We ran r²SCAN+D3(BJ) on the Ag-Ga-Al compound Ag2GaAl2 (space group P-3m1, trigonal) and found that its average DOS within approximately ±0.2 eV of the Fermi level is 0.325 states/eV per atom.